First-principles data

With DFT-r2SCAN, we obtain for Ti4WRu3 (space group I4/mmm) a volume of 14.8 Å³ per atom.
With DFT-HSE06, we obtain for BaGe2O5 (space group C2/c) a volume of 12.9 Å³ per atom.
With DFT-r2SCAN, we obtain for RbKSc2S4 (space group P-6m2) a volume of 23.6 Å³ per atom.
With DFT-r2SCAN, we obtain for SrCaAu2P2 (space group Imm2) a volume of 22.0 Å³ per atom.
With PET-OMat-S (machine-learned potential), we obtain for NbWNiAl3 (space group R3m) a volume of 14.4 Å³ per atom.
With PET-OMat-S+D3(BJ) (machine-learned potential), we obtain for Ba2AuSb (space group Fm-3m) (+4.5% biaxial strain in the (001) plane) a volume of 36.7 Å³ per atom.
Calculations on SiGa (space group Amm2) with DFT-HSE06 yield a volume of 16.8 Å³ per atom.
Calculations on Mn3Co4Ru2Bi3 (space group Imm2) with MACE-MPA-0 (machine-learned potential) yield a volume of 15.2 Å³ per atom.
With SevenNet-0 (machine-learned potential), we obtain for CoCuIn3 (space group P3m1) (+3% biaxial strain in the (11-20) plane) a volume of 19.0 Å³ per atom.
Calculations on ZrMoC2 (space group P63/mmc) with DFT-PBEsol yield a volume of 11.2 Å³ per atom.
Calculations on Rb2SrCd2S4 (space group C2/m) (-2% biaxial strain in the (001) plane) with r2SCAN+D3(BJ) yield a volume of 27.4 Å³ per atom.
With DFT-HSE06, we obtain for GaIn3Sb3As (space group Pmm2) a volume of 31.6 Å³ per atom.